AgTeO3 (space group P21/m, #11), Bi-for-Te substitution (Bi_Te) (6-fold site), 1 in 8 | LDA | calculated widest band gap in the vicinity of the Fermi level: 0.751 eV | calculated HOMO-LUMO gap: 0.000 eV
alpha2-trititanium aluminide, Y-for-Ti substitution (Y_Ti), 1 in 18 | r²SCAN | calculated HOMO-LUMO gap: 0.000 eV
Ta2NbW3C6 (space group Cm, #8), neutral vacant W site (Va_W) (site 3 of 3), 24-atom cell | AM05 | D(E) averaged from about 0.4 eV below to about 0.4 eV above EF: 0.469 states/eV per atom
TiCoSi4 (space group R-3m, #166) | r²SCAN | unit-cell edge length a: 3.624 Å | lattice parameter c: 22.86 Å | mass per unit volume: 4.198 g/cm³ | mean NN distance: 2.329 Å | shortest interatomic distance: 2.250 Å